At the revTPSS level, rhombohedral MgPb₂Sn₂Se₅ [R3m] (on the lattice of MgPb2Sn2S5) shows a density of states N(E) averaged over approximately EF ± 0.2 eV of 0.050 states/eV per atom.
According to r2SCAN, Hf3TaBi2As2 [P3m1] (on the lattice of Hf3ZrBi2As2) has a density of states N(E) averaged over approximately EF ± 0.2 eV of 0.363 states/eV per atom, a GH of 52.23 GPa, a Young's modulus (Voigt–Reuss–Hill average) of 133.9 GPa, an elastic stiffness coefficient c11 of 146.9 GPa, an elastic stiffness coefficient c12 of 74.44 GPa and an elastic stiffness coefficient c13 of 79.67 GPa.
At the MS-PBEl level, orthorhombic ordered InAs₀.₂Sb₀.₈ [Cmmm] shows a density of states N(E) averaged over approximately EF ± 0.2 eV of 0.477 states/eV per atom.
According to rMS-RPBEl, L10 VRh has a density of states N(E) averaged over approximately EF ± 0.2 eV of 1.060 states/eV per atom and an average vF of 4.426 10⁵ m/s.
At the PBEsol level, tetragonal TaVCo₄Mo₂ [P4̄m2] shows a density of states N(E) averaged over approximately EF ± 0.2 eV of 1.220 states/eV per atom.
According to vdW-DF-cx, cubic Ba₄AsS₃ [Pm3̄m] (+1.2% biaxial strain in the (111) plane) has a density of states N(E) averaged over approximately EF ± 0.2 eV of 0.536 states/eV per atom.
According to HSE06, hexagonal Hf₆Bi₂As [P6̄2m] (on the lattice of Hf6Sb2As) has a density of states N(E) averaged over approximately EF ± 0.2 eV of 0.472 states/eV per atom.
At the PBEsol level, trigonal BaEuIrZn₆ [P3m1] (on the lattice of BaCaIrZn6) shows a density of states N(E) averaged over approximately EF ± 0.2 eV of 0.669 states/eV per atom, a spin polarisation of the electronic states near the Fermi level of 28.12 % and a maximum site-projected spin moment of 6.743 μ_B.
At the PBEsol level, monoclinic Ca₂Fe₂N₃ [C2/m] (-1.6% uniaxial strain along [010]) shows a density of states N(E) averaged over approximately EF ± 0.2 eV of 0.597 states/eV per atom, an elastic strain energy of 1.393 meV per atom and a σ_uniaxial (tensile > 0) of -2.240 GPa.
At the PBEsol level, trigonal Co₇CuNi₂ [P3m1] shows a density of states N(E) averaged over approximately EF ± 0.2 eV of 0.867 states/eV per atom, a spin polarisation of the electronic states near the Fermi level of -63.41 % and a maximum site-projected spin moment of 1.658 μ_B.
According to PBEsol, WSi [P213] has a density of states N(E) averaged over approximately EF ± 0.2 eV of 0.579 states/eV per atom.
According to r2SCAN, trigonal MnFe₂Co₄Pt₂ [P3m1] has a density of states N(E) averaged over approximately EF ± 0.2 eV of 0.763 states/eV per atom, a spin polarisation of the electronic states near the Fermi level of -55.21 % and a maximum site-projected spin moment of 3.136 μ_B.
At the PBEsol level, tetragonal In₂O₂Te [I4/mmm] shows a density of states N(E) averaged over approximately EF ± 0.2 eV of 0.202 states/eV per atom.
At the r2SCAN+rVV10 level, hexagonal Mo₄AlGeC₂ [P6̄m2] (+1.2% biaxial strain in the (10-10) plane) shows a density of states N(E) averaged over approximately EF ± 0.2 eV of 0.543 states/eV per atom, an elastic strain energy of 4.617 meV per atom and an average in-plane stress (σxx + σyy)/2 (tensile > 0) of 4.573 GPa.
At the PBEsol level, monoclinic Cu₆InSn₂ [C2/m] (on the lattice of Au6InSn2) shows a density of states N(E) averaged over approximately EF ± 0.2 eV of 0.416 states/eV per atom.
According to LAK, Sc2Au2Cd3 [R-3m] (-3.6% biaxial strain in the (0001) plane) has a density of states N(E) averaged over approximately EF ± 0.2 eV of 0.429 states/eV per atom.
According to PBEsol, orthorhombic Ti₃Sn [Cmcm] (-4.5% biaxial strain in the (001) plane) has a density of states N(E) averaged over approximately EF ± 0.2 eV of 0.923 states/eV per atom, an elastic strain energy of 60.44 meV per atom and an average in-plane stress (σxx + σyy)/2 (tensile > 0) of -13.53 GPa.
According to r2SCAN+rVV10, monoclinic MnRuCl₆ [C2/m] has a density of states N(E) averaged over approximately EF ± 0.2 eV of 0.312 states/eV per atom, a spin polarisation of the electronic states near the Fermi level of -8.52 % and a maximum site-projected spin moment of 4.435 μ_B.
According to AM05, cubic Fe₃NiN₄ [P4̄3m] has a density of states N(E) averaged over approximately EF ± 0.2 eV of 0.593 states/eV per atom.
At the revTPSS level, TaRhCo2 [P4/mmm] (-3% biaxial strain in the (100) plane, other dimensions held) shows a density of states N(E) averaged over approximately EF ± 0.2 eV of 0.692 states/eV per atom and an average vF of 3.490 10⁵ m/s.
At the PBEsol level, orthorhombic Zr₃NiGe₂Si₂ [Pmm2] shows a density of states N(E) averaged over approximately EF ± 0.2 eV of 0.389 states/eV per atom.
At the PBEsol level, tetragonal NbRu₂Al [P4/mmm] (-1.5% biaxial strain in the (100) plane) shows a density of states N(E) averaged over approximately EF ± 0.2 eV of 0.316 states/eV per atom, an average vF of 4.370 10⁵ m/s, an elastic strain energy of 9.541 meV per atom and an average in-plane stress (σxx + σyy)/2 (tensile > 0) of -6.814 GPa.
At the mBEEF level, Mo2ZnC [R-3m] shows a density of states N(E) averaged over approximately EF ± 0.2 eV of 0.674 states/eV per atom and an average vF of 3.949 10⁵ m/s.
At the PBEsol level, cubic YNiZn₄ [F4̄3m] shows a density of states N(E) averaged over approximately EF ± 0.2 eV of 0.658 states/eV per atom.